According to HSE06 on r²SCAN geometries, an In atom (bonded to 5 O; 3.04 Å from the defect) at interstitial H (charge +1; as a hydroxyl; nearest metals In at 2.6 Å, In at 2.7 Å, In at 3.0 Å, In at 3.1 Å and In at 3.1 Å) in amorphous In-Zn oxide (In:Zn = 2:1) (remark: such values missed their lab check, which had only other elements; a learned potential made the glass; includes a lasting rearrangement of the glass) has a ¹¹⁵In C_Q of 183 MHz.
At the HSE06 on r²SCAN geometries level, an In atom (bonded to 5 O; 3.21 Å from the defect) at interstitial H (charge -1; as H on metal; nearest metals In at 1.8 Å, In at 1.9 Å, In at 2.9 Å, In at 3.2 Å and In at 3.3 Å) in non-crystalline In-Ga oxide of metal composition In:Ga = 3:1 (remark: such values missed their lab check, which had only other elements; a learned potential made the glass; usually not the lowest form at this charge) shows a ¹¹⁵In C_Q of 268 MHz.
At the HSE06 on r²SCAN geometries level, an In atom (bonded to 6 O; 2.46 Å from the defect) (the lower in coupling of 2 such) at interstitial H (charge +1; as a hydroxyl; nearest metals In at 2.5 Å, In at 2.5 Å, In at 2.7 Å, Ga at 2.7 Å and Ga at 2.7 Å) in non-crystalline In-Ga oxide of metal composition In:Ga = 1:2 (remark: such values missed their lab check, which had only other elements; a learned potential made the glass; the sign means little, as η is near 1) shows a ¹¹⁵In C_Q of -209 MHz.
According to HSE06 on r²SCAN geometries, an In atom (bonded to 5 O; 3.90 Å from the defect) at an O vacancy with one H 2.9 Å away (charge -1; as H on metal; the missing O was bonded to 3 In and 1 Zn; the metals nearest to the vacant site are In at 1.9 Å, In at 2.1 Å, Zn at 2.2 Å, In at 2.2 Å and In at 3.6 Å) in a-InGaZnO (In:Ga:Zn = 4:1:1) (remark: such values missed their lab check, which had only other elements; a learned potential made the glass; it may ionize in a larger cell; metals trap two of the electrons, and in HSE06 such forms are almost never as stable as charge +1) has a ¹¹⁵In C_Q of -232 MHz.
At the LAK on r²SCAN geometries level, an In atom (bonded to 4 O and 1 H; to 5 O without the defect; 2.02 Å from the defect) at an O vacancy holding one H (charge +1; as H on metal; the missing O was bonded to 4 In; nearest metals In at 2.1 Å, In at 2.1 Å, In at 2.5 Å, In at 2.9 Å and Zn at 3.7 Å) in a-InGaZnO (In:Ga:Zn = 10:1:1) (remark: such values missed their lab check, which had only other elements; a learned potential made the glass) shows a ¹¹⁵In C_Q of 390 MHz.
At the DFT (r2SCAN) level, an In atom (neighbours O at 2.14, 2.17, 2.17, 2.22 and 2.38 Å; H at 1.89 Å; nearest metal Ga at 3.13 Å; 1.89 Å from the defect) at interstitial H (charge -1; as H on metal; nearest metals In at 1.9 Å, In at 2.3 Å, Ga at 3.0 Å, Ga at 3.1 Å and In at 3.2 Å) in non-crystalline In-Ga oxide of metal composition In:Ga = 2:1 (remark: such values missed their lab check, which had only other elements; a learned potential made the glass; usually not the lowest form at this charge) shows a ¹¹⁵In C_Q of 181 MHz and a quadrupolar asymmetry parameter ηQ of 0.76.
At the HSE06 on r²SCAN geometries level, an In atom (bonded to 6 O at 2.16 to 2.24 Å) in amorphous In-Ga oxide (In:Ga = 1:1) (defect-free, quenched sample 6) (remark: such values missed their lab check, which had only other elements; a learned potential made the glass; the sign means little, as η is near 1) shows a ¹¹⁵In C_Q of -88 MHz.
At the DFT (r2SCAN) level, an In atom (bonded to 5 O at 2.05 to 2.26 Å) in non-crystalline In-Ga oxide of metal composition In:Ga = 1:5 (no defects, quench #4) (remark: such values missed their lab check, which had only other elements; a learned potential made the glass) shows a ¹¹⁵In C_Q of -161 MHz and a quadrupolar asymmetry parameter ηQ of 0.67.
According to DFT (r2SCAN), an In atom (bonded to 5 O at 2.02 to 2.36 Å) in amorphous In-Zn oxide (In:Zn = 5:1) (defect-free, quenched sample 4) (remark: such values missed their lab check, which had only other elements; a learned potential made the glass; the sign means little, as η is near 1) has a ¹¹⁵In C_Q of 325 MHz and a quadrupolar asymmetry parameter ηQ of 0.93.
According to LAK on r²SCAN geometries, an In atom (bonded to 5 O; 2.69 Å from the defect) at interstitial H (charge -1; as a hydroxyl; nearest metals Ga at 2.6 Å, In at 2.7 Å, In at 2.8 Å, In at 3.0 Å and In at 3.4 Å) in a-InGaZnO (In:Ga:Zn = 3:2:1) (remark: such values missed their lab check, which had only other elements; a learned potential made the glass; it may ionize in a larger cell; metals trap two of the electrons, and in HSE06 such forms are almost never as stable as charge +1) has a ¹¹⁵In C_Q of -313 MHz.